First-principles data

* amorphous indium-gallium oxide (1:1 In:Ga), In atom (bonded to 6 O at 2.13 to 2.32 Å), defect-free, quenched sample 4: LAK on r²SCAN geometries (remark: such values missed their lab check, which had only other elements; a learned potential made the glass) QCC C_Q for In-115 -201 MHz
* amorphous InGaZnO4 cooled from the melt at 270 K/ps, O atom (bonded to 2 Ga and 1 Zn; 3.10 Å from the defect) at interstitial H (charge -1; as H on metal; nearest metals In at 1.7 Å, Zn at 3.0 Å, Ga at 3.2 Å, Zn at 3.4 Å and Zn at 3.5 Å): HSE06 on r²SCAN geometries (remark: such values missed their lab check; a learned potential made the glass; usually not the lowest form at this charge) ¹⁷O quadrupole coupling constant (C_Q) 5.65 MHz
* substrate-free HfO2 film 6 cation layers thick, cut parallel to the (010) plane of the monoclinic P21/c crystal, with 4 H2O taken up on each face per 26 Å² cell: one-shot HSE06 on r²SCAN+rVV10 orbitals and geometries (remark: not checked against measurements; some molecules are loosely bound and turn easily; sensitive to the arrangement of H) ionisation potential shift relative to the clean slab (measured from the bulk valence band maximum, averaged over the two faces) -2.65 eV
* vacuum-separated Hf0.5Zr0.5O2 (010) slab containing 8 cation planes and constructed from the nonpolar orthorhombic structure (space group Pbcn), indexed on a 4.9 × 5.7 × 5.2 Å cell, Hf and Zr in alternate planes, bare: r²SCAN+rVV10 (remark: not checked against measurements) surface energy σ (mean of both faces) 1.63 J/m², relative energy with the bulk monoclinic (P21/c) phase set to zero 459.4 meV per cation, energy of the parent bulk crystal relative to the bulk monoclinic (P21/c) phase 131.9 meV per cation, absolute difference in E_vac between the top and bottom surfaces 0.48 eV
* bilayer MoSe2 (0° twist, sliding from AbA BcB to AbA CaC), under a vertical pressure of 1 GPa, sites lettered from the bottom, anions in capitals: rev-vdW-DF2 (remark: the same calculation in r2SCAN+rVV10 missed its lab check; sensitive to the choice of valence shells) width of a shear domain wall in the Frenkel–Kontorova model 3.14 nm
* titanium nitride [Fm-3m, no. 225], free-standing (100) nanofilm (thickness 1.06 nm), 5 atomic layers: RPBE on rescaled r²SCAN geometries (remark: not checked against measurements) energy per atom relative to the bulk crystal at 0 K 0.117 eV atom⁻¹, (E − E_bulk)/A at 0 K (A the nominal surface area) 1.02 J/m²
* Si3N4(0001) (β phase, NH2: 6.0 nm⁻², NH: 6.0 nm⁻²), O atom (bonded to C and Al; accepting 2 H bonds from N) of intact adsorbed AlMe2(OiPr), coverage 0.67 per nm²: PBEsol ΔSCF on r²SCAN+rVV10 geometries (remark: its lab check passed, but had no case like this) O 1s binding energy (referenced to the vacuum level of the adsorbate-free surface, calibrated to one measured line) 534.76 eV
* SiHMe3 adsorbed on Ir(111), with a quarter layer of O in fcc hollows (2×2), coverage 0.98 per nm², intact: vdW-DF2 (remark: not checked against measurements; at best metastable, as a reacted form is lower in r2SCAN+rVV10) Ead (negative values indicate attraction to the surface) -0.95 eV